RhSn2 in Fm-3m by DFT-HSE06 => N(E) within ~0.2 eV of E_F 0.314 states/eV per atom, average v_F 10.25 10⁵ m/s
Hf5MoRu4 in P4/mmm, (110)-oriented surface, thickness t = 9.1 Å by r²SCAN+D3(BJ)-ATM => N(E) within ~0.2 eV of E_F 0.834 states/eV per atom
MnP-type ZrTe, (110)-oriented surface, thickness t = 5.0 Å by DFT-r2SCAN => N(E) within ~0.2 eV of E_F 1.035 states/eV per atom
Y2CoZn in Fm-3m, (110)-oriented surface, thickness t = 4.8 Å by DFT-HSE06 => N(E) within ~0.2 eV of E_F 0.681 states/eV per atom
MgPtPdAl in F-43m, (110)-oriented surface, thickness t = 4.4 Å by mBEEF => N(E) within ~0.2 eV of E_F 0.446 states/eV per atom
SrAuAg in P-6m2, (11-20)-oriented surface, thickness t = 9.4 Å by rMS-RPBEl => N(E) within ~0.2 eV of E_F 0.359 states/eV per atom
BaCu4P2 in C2/m, (110)-oriented surface, thickness t = 7.6 Å by HSEsol+SOC => N(E) within ~0.2 eV of E_F 0.217 states/eV per atom
ScAgGe in P-6m2, (11-20) surface, 4.3 Å film by DFT-HSE06 => N(E) within ~0.2 eV of E_F 0.456 states/eV per atom
ScHfRuCo in F-43m, (110)-oriented surface, thickness t = 8.9 Å by vdW-DF3-opt1 => N(E) within ~0.2 eV of E_F 0.786 states/eV per atom
CoNiInSb in P21 by DFT-r2SCAN => N(E) within ~0.2 eV of E_F 0.556 states/eV per atom
CaZnIn in P-62m, (10-10) surface, 12.6 Å film by DFT-PBEsol => N(E) within ~0.2 eV of E_F 0.535 states/eV per atom
TaNbSn in I4mm, (100)-oriented surface, thickness t = 12.3 Å by DFT-PBEsol => N(E) within ~0.2 eV of E_F 0.681 states/eV per atom